First-principles data

crystal; system; theory; remark; ¹⁷O C_Q [MHz]
amorphous InGaZnO4; "O atom (bonded to 1 In and 3 Ga; 2.62 Å from the defect) at an O vacancy holding two H (charge +2; as one H on metal and a hydroxyl; the missing O was bonded to 2 In, 1 Ga and 1 Zn; nearest metals In at 2.0 Å, Zn at 2.1 Å, Ga at 2.3 Å, In at 2.8 Å and Zn at 3.2 Å)"; LAK on r2SCAN geometries; "such values missed their lab check; a learned potential made the glass"; 2.49